a mean-field microkinetic model on r2SCAN+rVV10//rev-vdW-DF2 (worse than guessing on published processes) gives the thermal ALD cycle Rh(CH2CHCH2)3 / purge / CH3CH(CH3)OH / purge for Rh on Rh(111) (doses: 10 Pa for 2 s then 100 Pa for 10 s, with 5 s purges) (remark: this model missed its lab check; the model has no sink for the precursor's carbon, so any that stays limits growth; the slab's lower magnetic state isn't used; no growth of Rh, with solid C favoured; that may be false, as this functional puts deposition too far uphill) a net areal density of Rh atoms added per cycle at 100 °C of 0.00 atoms/nm², a net areal density of Rh atoms added per cycle at 200 °C of 0.00 atoms/nm², a net areal density of Rh atoms added per cycle at 300 °C of 0.00 atoms/nm² and a net areal density of Rh atoms added per cycle at 400 °C of 0.011 atoms/nm².